Task: estimate the rev-vdW-DF2 result for the reaction SiH2N(C(CH3)(NCH3))(CH3)* → Me-amd* + SiH2* on Ru(10-15) (Me-amd: N,N'-dimethylacetamidinate) (remark: this method missed its lab check; further bonds break past the saddle).
Answer: forward barrier E_a,fwd, referenced to the adsorbed reactant 0.24 eV

Task: estimate the RPBE//rev-vdW-DF2 result for the reaction Ir(acac)(CO)2* → Ir(acac)(CO)* + CO* on Ir(111) precovered with 5.0 O per nm² (1.61 nm² cell, acac: acetylacetonate).
Answer: forward barrier E_a,fwd, referenced to the adsorbed reactant 0.41 eV, E_a,app (from the gas-phase reactant) 0.11 eV and change in apparent activation energy relative to the clean surface, both measured from the gas phase 0.29 eV